[r²SCAN + spin-orbit coupling] Cu2ZnSnS4 in P-42c (remark: The undoped crystal's own electrons and holes change the coefficient by 10 μV/K or more up to 10¹⁸ per cm³ at 600 K and up to 10¹⁹ at 900 K, and the second set's often at heavier doping and lower temperature too. Those values, of which some even have their sign reversed, hang on the gap, and on giving electrons and holes the same relaxation time. r2SCAN usually makes a gap too narrow. HSE06 gives these bands a gap of 1.28 eV): intrinsic σ/τ at room temperature = 0.00023 ×10¹⁸ per Ω m s, intrinsic σ/τ at 600 K = 0.057 ×10¹⁸ per Ω m s, intrinsic σ/τ at 900 K = 0.44 ×10¹⁸ per Ω m s
[r²SCAN + spin-orbit coupling] monoclinic Y₂AgP₂O in C2/m, No. 12 (remark: The undoped crystal's own electrons and holes change the coefficient by 10 μV/K or more up to 10¹⁹ per cm³ at 300 K, up to 10²⁰ at 600 K and up to 10²⁰ at 900 K, and the second set's often at heavier doping and lower temperature too. Those values, of which some even have their sign reversed, hang on the gap, and on giving electrons and holes the same relaxation time. r2SCAN usually makes a gap too narrow. HSE06 gives these bands a gap of 0.35 eV): undoped electrical conductivity over relaxation time along the best-conducting direction at room temperature = 0.47 ×10¹⁸ per Ω m s, undoped electrical conductivity over relaxation time along the best-conducting direction at 600 K = 4.1 ×10¹⁸ per Ω m s, undoped electrical conductivity over relaxation time along the best-conducting direction at 900 K = 9.9 ×10¹⁸ per Ω m s, undoped electrical conductivity normalised by relaxation time τ (second principal axis, 300 K) = 0.29 ×10¹⁸ per Ω m s, undoped electrical conductivity normalised by relaxation time τ (second principal axis, 600 K) = 2.1 ×10¹⁸ per Ω m s, undoped electrical conductivity normalised by relaxation time τ (second principal axis, 900 K) = 4.7 ×10¹⁸ per Ω m s
[r²SCAN + spin-orbit coupling] chalcopyrite BeSnP₂: intrinsic σ/τ along the a axis at 600 K = 9.1e-05 ×10¹⁸ per Ω m s, intrinsic σ/τ along the a axis at 900 K = 0.0083 ×10¹⁸ per Ω m s, intrinsic σ/τ along c at 600 K = 3.9e-05 ×10¹⁸ per Ω m s, intrinsic σ/τ along c at 900 K = 0.0038 ×10¹⁸ per Ω m s
[HSE06 + spin-orbit coupling] tetragonal LiBeP in P4/nmm, No. 129: intrinsic σ/τ along the a axis at 900 K = 0.00023 ×10¹⁸ per Ω m s, intrinsic σ/τ along c at 900 K = 5.3e-05 ×10¹⁸ per Ω m s
[r²SCAN + spin-orbit coupling] triclinic ZnAl₂B₂₈ in P1, No. 1 (remark: The undoped crystal's own electrons and holes change the coefficient by 10 μV/K or more up to 10¹⁹ per cm³ at 900 K, and the second set's often at heavier doping and lower temperature too. Those values hang on the gap, and on giving electrons and holes the same relaxation time. r2SCAN usually makes a gap too narrow. HSE06 gives these bands a gap of 1.27 eV): undoped electrical conductivity over relaxation time along the best-conducting direction at 600 K = 0.0043 ×10¹⁸ per Ω m s, undoped electrical conductivity over relaxation time along the best-conducting direction at 900 K = 0.099 ×10¹⁸ per Ω m s, undoped electrical conductivity normalised by relaxation time τ (second principal axis, 600 K) = 0.0031 ×10¹⁸ per Ω m s, undoped electrical conductivity normalised by relaxation time τ (second principal axis, 900 K) = 0.072 ×10¹⁸ per Ω m s, undoped conductivity-to-relaxation-time ratio in the third most conductive principal direction at 600 K = 0.0015 ×10¹⁸ per Ω m s, undoped conductivity-to-relaxation-time ratio in the third most conductive principal direction at 900 K = 0.038 ×10¹⁸ per Ω m s
[r²SCAN + spin-orbit coupling] rhombohedral BiSb₃Te₆ in R3m, No. 160 (remark: The undoped crystal's own electrons and holes change the coefficient by 10 μV/K or more up to 10¹⁹ per cm³ at 300 K, up to 10¹⁹ at 600 K and up to 10²⁰ at 900 K, and the second set's often at heavier doping and lower temperature too. Those values hang on the gap, and on giving electrons and holes the same relaxation time. r2SCAN usually makes a gap too narrow. HSE06 gives these bands a gap of 0.12 eV): intrinsic σ/τ along the a axis at room temperature = 0.52 ×10¹⁸ per Ω m s, intrinsic σ/τ along the a axis at 600 K = 3.1 ×10¹⁸ per Ω m s, intrinsic σ/τ along the a axis at 900 K = 6.8 ×10¹⁸ per Ω m s
[r²SCAN + spin-orbit coupling] Fe3Al2Si4 in Cmcm (remark: The undoped crystal's own electrons and holes change the coefficient by 10 μV/K or more up to 10²¹ per cm³ at 300 K, up to 10²¹ at 600 K and up to 10²¹ at 900 K, and the second set's often at heavier doping and lower temperature too. Those values hang on the overlap, and on giving electrons and holes the same relaxation time): intrinsic σ/τ along the a axis at room temperature = 580 ×10¹⁸ per Ω m s, intrinsic σ/τ along the a axis at 600 K = 580 ×10¹⁸ per Ω m s, intrinsic σ/τ along the a axis at 900 K = 570 ×10¹⁸ per Ω m s, undoped conductivity σ along lattice vector b divided by scattering time τ at room temperature = 22 ×10¹⁸ per Ω m s, undoped conductivity σ along lattice vector b divided by scattering time τ at 600 K = 23 ×10¹⁸ per Ω m s, undoped conductivity σ along lattice vector b divided by scattering time τ at 900 K = 25 ×10¹⁸ per Ω m s
[r²SCAN + spin-orbit coupling] orthorhombic Ta₃S₂ in Aem2, No. 39 (remark: The undoped crystal's own electrons and holes change the coefficient by 10 μV/K or more up to 10²⁰ per cm³ at 300 K, up to 10²⁰ at 600 K and up to 10²¹ at 900 K, and the second set's often at heavier doping and lower temperature too. Those values hang on the overlap, and on giving electrons and holes the same relaxation time. r2SCAN can close a real gap. HSE06 gives these bands no gap): intrinsic σ/τ at room temperature = 5.6 ×10¹⁸ per Ω m s, intrinsic σ/τ at 600 K = 8.9 ×10¹⁸ per Ω m s, intrinsic σ/τ at 900 K = 12 ×10¹⁸ per Ω m s
[r²SCAN + spin-orbit coupling] monoclinic Cu₃PSe₃S in Cm, No. 8 (remark: The undoped crystal's own electrons and holes change the coefficient by 10 μV/K or more up to 10¹⁹ per cm³ at 600 K and up to 10²⁰ at 900 K, and the second set's often at heavier doping and lower temperature too. Those values, of which some even have their sign reversed, hang on the gap, and on giving electrons and holes the same relaxation time. r2SCAN usually makes a gap too narrow. HSE06 gives these bands a gap of 1.10 eV): undoped conductivity-to-relaxation-time ratio in the third most conductive principal direction at room temperature = 0.00027 ×10¹⁸ per Ω m s, undoped conductivity-to-relaxation-time ratio in the third most conductive principal direction at 600 K = 0.063 ×10¹⁸ per Ω m s, undoped conductivity-to-relaxation-time ratio in the third most conductive principal direction at 900 K = 0.55 ×10¹⁸ per Ω m s
[HSE06 + spin-orbit coupling] monoclinic K₂Au₂P₂Se₆ in C2/m, No. 12: intrinsic σ/τ at 900 K = 0.00021 ×10¹⁸ per Ω m s
[HSE06 + spin-orbit coupling] orthorhombic Hf₃PN₆ in Cmc2₁, No. 36: intrinsic σ/τ at room temperature = 250 ×10¹⁸ per Ω m s, intrinsic σ/τ at 600 K = 250 ×10¹⁸ per Ω m s, intrinsic σ/τ at 900 K = 250 ×10¹⁸ per Ω m s
[HSE06 + spin-orbit coupling] La3Ga4Cl in I4/mcm: intrinsic σ/τ along the a axis at room temperature = 140 ×10¹⁸ per Ω m s, intrinsic σ/τ along the a axis at 600 K = 140 ×10¹⁸ per Ω m s, intrinsic σ/τ along the a axis at 900 K = 140 ×10¹⁸ per Ω m s, intrinsic σ/τ along c at room temperature = 190 ×10¹⁸ per Ω m s, intrinsic σ/τ along c at 600 K = 190 ×10¹⁸ per Ω m s, intrinsic σ/τ along c at 900 K = 180 ×10¹⁸ per Ω m s
[r²SCAN + spin-orbit coupling] tetragonal Ba₅Sb₂O₂ in P4/mmm, No. 123 (remark: The undoped crystal's own electrons and holes change the coefficient by 10 μV/K or more up to 10¹⁸ per cm³ at 600 K and up to 10¹⁹ at 900 K, and the second set's often at heavier doping and lower temperature too. Those values hang on the gap, and on giving electrons and holes the same relaxation time. r2SCAN usually makes a gap too narrow. HSE06 gives these bands a gap of 0.68 eV): intrinsic σ/τ at room temperature = 0.00012 ×10¹⁸ per Ω m s, intrinsic σ/τ at 600 K = 0.027 ×10¹⁸ per Ω m s, intrinsic σ/τ at 900 K = 0.22 ×10¹⁸ per Ω m s
[r²SCAN + spin-orbit coupling] monoclinic CuCdAlS₃ in Cm, No. 8 (remark: The undoped crystal's own electrons and holes change the coefficient by 10 μV/K or more up to 10¹⁸ per cm³ at 900 K, and the second set's often at heavier doping and lower temperature too. Those values hang on the gap, and on giving electrons and holes the same relaxation time. r2SCAN usually makes a gap too narrow. HSE06 gives these bands a gap of 1.93 eV): undoped electrical conductivity over relaxation time along the best-conducting direction at 600 K = 0.00029 ×10¹⁸ per Ω m s, undoped electrical conductivity over relaxation time along the best-conducting direction at 900 K = 0.016 ×10¹⁸ per Ω m s, undoped electrical conductivity normalised by relaxation time τ (second principal axis, 600 K) = 0.00019 ×10¹⁸ per Ω m s, undoped electrical conductivity normalised by relaxation time τ (second principal axis, 900 K) = 0.010 ×10¹⁸ per Ω m s, undoped conductivity-to-relaxation-time ratio in the third most conductive principal direction at 600 K = 0.00018 ×10¹⁸ per Ω m s, undoped conductivity-to-relaxation-time ratio in the third most conductive principal direction at 900 K = 0.0096 ×10¹⁸ per Ω m s
[r²SCAN + spin-orbit coupling] Ag2GeTe3 in Cc (remark: The undoped crystal's own electrons and holes change the coefficient by 10 μV/K or more up to 10¹⁹ per cm³ at 300 K, up to 10¹⁹ at 600 K and up to 10²⁰ at 900 K, and the second set's often at heavier doping and lower temperature too. Those values, of which some even have their sign reversed, hang on the gap, and on giving electrons and holes the same relaxation time. r2SCAN usually makes a gap too narrow. HSE06 gives these bands a gap of 0.27 eV): undoped conductivity-to-relaxation-time ratio in the third most conductive principal direction at room temperature = 0.16 ×10¹⁸ per Ω m s, undoped conductivity-to-relaxation-time ratio in the third most conductive principal direction at 600 K = 0.81 ×10¹⁸ per Ω m s, undoped conductivity-to-relaxation-time ratio in the third most conductive principal direction at 900 K = 2.1 ×10¹⁸ per Ω m s
[HSE06 + spin-orbit coupling] WMoSe4 in P-6m2: intrinsic σ/τ at 600 K = 4.2e-05 ×10¹⁸ per Ω m s, intrinsic σ/τ at 900 K = 0.0045 ×10¹⁸ per Ω m s
[r²SCAN + spin-orbit coupling] tetragonal HgZnTe₂ in P-4m2, No. 115 (remark: The undoped crystal's own electrons and holes change the coefficient by 10 μV/K or more up to 10¹⁸ per cm³ at 600 K and up to 10¹⁹ at 900 K, and the second set's often at heavier doping and lower temperature too. Those values, of which some even have their sign reversed, hang on the gap, and on giving electrons and holes the same relaxation time. r2SCAN usually makes a gap too narrow. HSE06 gives these bands a gap of 0.67 eV): intrinsic σ/τ at room temperature = 0.0020 ×10¹⁸ per Ω m s, intrinsic σ/τ at 600 K = 0.11 ×10¹⁸ per Ω m s, intrinsic σ/τ at 900 K = 0.51 ×10¹⁸ per Ω m s
[r²SCAN + spin-orbit coupling] RbAg3S2 in C2/m (remark: The undoped crystal's own electrons and holes change the coefficient by 10 μV/K or more up to 10¹⁸ per cm³ at 600 K and up to 10¹⁹ at 900 K, and the second set's often at heavier doping and lower temperature too. Those values, of which some even have their sign reversed, hang on the gap, and on giving electrons and holes the same relaxation time. r2SCAN usually makes a gap too narrow. HSE06 gives these bands a gap of 1.15 eV): intrinsic σ/τ at room temperature = 2.6e-05 ×10¹⁸ per Ω m s, intrinsic σ/τ at 600 K = 0.020 ×10¹⁸ per Ω m s, intrinsic σ/τ at 900 K = 0.22 ×10¹⁸ per Ω m s
[r²SCAN + spin-orbit coupling] monoclinic BiTeSe in C2/m, No. 12 (remark: The undoped crystal's own electrons and holes change the coefficient by 10 μV/K or more up to 10¹⁹ per cm³ at 300 K, up to 10²⁰ at 600 K and up to 10²⁰ at 900 K, and the second set's often at heavier doping and lower temperature too. Those values, of which some even have their sign reversed, hang on the gap, and on giving electrons and holes the same relaxation time. r2SCAN usually makes a gap too narrow. HSE06 gives these bands a gap of 0.04 eV): intrinsic σ/τ at room temperature = 0.42 ×10¹⁸ per Ω m s, intrinsic σ/τ at 600 K = 2.9 ×10¹⁸ per Ω m s, intrinsic σ/τ at 900 K = 8.2 ×10¹⁸ per Ω m s
[HSE06 + spin-orbit coupling] monoclinic BiRuTe in P2₁/c, No. 14: undoped electrical conductivity over relaxation time along the best-conducting direction at 600 K = 0.0064 ×10¹⁸ per Ω m s, undoped electrical conductivity over relaxation time along the best-conducting direction at 900 K = 0.14 ×10¹⁸ per Ω m s, undoped electrical conductivity normalised by relaxation time τ (second principal axis, 600 K) = 0.0053 ×10¹⁸ per Ω m s, undoped electrical conductivity normalised by relaxation time τ (second principal axis, 900 K) = 0.12 ×10¹⁸ per Ω m s, undoped conductivity-to-relaxation-time ratio in the third most conductive principal direction at 600 K = 0.0033 ×10¹⁸ per Ω m s, undoped conductivity-to-relaxation-time ratio in the third most conductive principal direction at 900 K = 0.089 ×10¹⁸ per Ω m s
[HSE06 + spin-orbit coupling] rhombohedral Li₂BaCd₂Ge₂ in R-3m, No. 166: intrinsic σ/τ along the a axis at room temperature = 160 ×10¹⁸ per Ω m s, intrinsic σ/τ along the a axis at 600 K = 160 ×10¹⁸ per Ω m s, intrinsic σ/τ along the a axis at 900 K = 170 ×10¹⁸ per Ω m s, intrinsic σ/τ along c at room temperature = 85 ×10¹⁸ per Ω m s, intrinsic σ/τ along c at 600 K = 85 ×10¹⁸ per Ω m s, intrinsic σ/τ along c at 900 K = 87 ×10¹⁸ per Ω m s
[r²SCAN + spin-orbit coupling] tetragonal La₂HfN₂Se₂ in I4/mmm, No. 139 (remark: The undoped crystal's own electrons and holes change the coefficient by 10 μV/K or more up to 10¹⁸ per cm³ at 900 K, and the second set's often at heavier doping and lower temperature too. Those values hang on the gap, and on giving electrons and holes the same relaxation time. r2SCAN usually makes a gap too narrow. HSE06 gives these bands a gap of 1.59 eV): intrinsic σ/τ along the a axis at 600 K = 0.00034 ×10¹⁸ per Ω m s, intrinsic σ/τ along the a axis at 900 K = 0.017 ×10¹⁸ per Ω m s, intrinsic σ/τ along c at 600 K = 3e-05 ×10¹⁸ per Ω m s, intrinsic σ/τ along c at 900 K = 0.0019 ×10¹⁸ per Ω m s
[r²SCAN + spin-orbit coupling] tetragonal Tb₂MgGe₂ in P4/mbm, No. 127 (remark: The undoped crystal's own electrons and holes change the coefficient by 10 μV/K or more up to 10²¹ per cm³ at 300 K, up to 10²¹ at 600 K and up to 10²¹ at 900 K, and the second set's often at heavier doping and lower temperature too. Those values hang on the overlap, and on giving electrons and holes the same relaxation time. r2SCAN can close a real gap. In the DFT code and without spin-orbit coupling, HSE06 gives these bands no gap): intrinsic σ/τ along the a axis at room temperature = 110 ×10¹⁸ per Ω m s, intrinsic σ/τ along the a axis at 600 K = 110 ×10¹⁸ per Ω m s, intrinsic σ/τ along the a axis at 900 K = 110 ×10¹⁸ per Ω m s, intrinsic σ/τ along c at room temperature = 210 ×10¹⁸ per Ω m s, intrinsic σ/τ along c at 600 K = 210 ×10¹⁸ per Ω m s, intrinsic σ/τ along c at 900 K = 210 ×10¹⁸ per Ω m s
[r²SCAN + spin-orbit coupling] zinc-blende CdSe in F-43m (remark: The undoped crystal's own electrons and holes change the coefficient by 10 μV/K or more up to 10¹⁸ per cm³ at 900 K, and the second set's often at heavier doping and lower temperature too. Those values hang on the gap, and on giving electrons and holes the same relaxation time. r2SCAN usually makes a gap too narrow. HSE06 gives these bands a gap of 1.39 eV): intrinsic σ/τ at 600 K = 0.00039 ×10¹⁸ per Ω m s, intrinsic σ/τ at 900 K = 0.016 ×10¹⁸ per Ω m s